DFT results

crystal  case  functional  remark  q (E_VBM ≤ EF ≤ E_CBM, Si0.5Ge0.5) [e]
Si dangling bond (backed by three O) with added Cl near the interface of SiO2 on Si0.5Ge0.5(001) strained to Si  3.2 Å into the amorphous SiO2 from interface 2  HISS  one site in one model; shallow levels aren't counted; a lower structure may be missing  0.00